polar Pca2₁ HfO2 containing Al on 6.25% of cation sites together with compensating O-site vacancies on 1.56% of O sites, biaxially strained (0%) (001) film, single Hf30Al2O63 SQS, coherent polarization reversal by exchange of the polar and nonpolar spacer layers by r²SCAN+rVV10 => transition-state volume per cation 32.91 Å³, calculated E_g (at the transition state) 4.4 eV
Ru(0001), with a quarter layer of O in hcp hollows (2×2), reaction Ru(dmbd)(CO)3 → Ru(dmbd)(CO)2* + CO* (dissociative adsorption; dmbd = 2,3-dimethylbutadiene), 1.01 nm² cell by r²SCAN+rVV10 (remark: not checked against measurements) => ΔE_ads before reaction (negative if bound) -3.73 eV, energy of the product relative to the separated reactants -3.64 eV, E_rxn at the most stable site found (product vs. separated reactants) -4.04 eV
ZrCu2P2 (space group P-3m1, No. 164) by r²SCAN => a-axis length 3.800 angstrom, lattice parameter c 6.158 angstrom
amorphous InGaZnO4, O atom (bonded to 1 Ga and 3 Zn; 3.41 Å from the defect) at interstitial H (charge -1; as a hydroxyl; nearest metals Zn at 2.3 Å, Ga at 2.4 Å, Zn at 2.6 Å, Ga at 2.7 Å and Zn at 2.7 Å) by HSE06 on r²SCAN geometries (remark: such values missed their lab check; a learned potential made the glass; the structure isn't a minimum in HSE06; it may ionize in a larger cell; metals trap two of the electrons, and in HSE06 such forms are almost never as stable as charge +1; includes a lasting rearrangement of the glass) => C_Q(¹⁷O) 3.01 MHz